Calculated properties

| compound | space group | system | method | remark | V/N [A^3/atom] |
|---|---|---|---|---|---|
| stannite-type SnZnAg2S4 | - | +0.5% biaxial strain in the (001) plane | WC | - | 22.8 |
| Fe2AlGa3O8 | R-3m | - | GGA-PBEsol | not the ground state | 10.3 |
| cubic In4SbBi3 | P-43m | - | r²SCAN | - | 37.7 |
| tetragonal Ag2Na2Br3I | P4/mmm | - | vdW-DF-cx | - | 26.3 |